DFT results

Formula	System	Method	Remark	Infrared intensity (per cell, field normal to the surface) [km/mol]
SiO$_{2}$(101) (α-cristobalite, 4.9 single silanols/nm²)	band of the bend of OH bonded to Si (one mode per cell) at the reacting site before the step Hf-O-H* + SiH(NMe2)3 → Hf-O-SiH(NMe2)2* + HNMe2 (earlier: HfCl4 binds at O-H and loses Cl as HCl, then H2O replaces the grafted group's Cl with OH, releasing HCl (three times)), 1.6 nm² supercell	r2SCAN+rVV10	not checked against measurements	34